At the r2SCAN level, trigonal La4MgW8O27 (P-3c1) shows a density of 7.80 g/cm³, an energy above competing phases of 56 meV/atom, a cohesive energy of 6.66 eV/atom and a states at Fermi level of 0.25 per eV per atom.